monoclinic Al$_8$In$_7$Zn$_8$YO$_{32}$ (space group C2/m) by r2SCANh -> mean atomic volume 12 Å³ per atom